Simulation summary

Task: estimate the HSE06 ΔSCF on r2SCAN+rVV10 geometries result for a surface Al atom (bonded to 4 O, and to O of the adsorbate; 1.1 Å below the adsorbate-free surface's top heavy atom) beside intact adsorbed Hf(MeCp)2Me(OMe) on am-Al2O3 with a surface OH concentration of 7.2 per nm² (surface coverage 0.45 nm⁻²) (remark: its lab check passed, but had no case like this; one small patch, and a learned potential made the glass; the surface is metastable, as it has a lower form; its calibration, in a metal, may not carry over; a bond of the surface opens).
Answer: binding energy Eb of the aluminum 2p3/2 level with respect to the vacuum level of the surface without adsorbates (calibrated to one measured line) 79.45 eV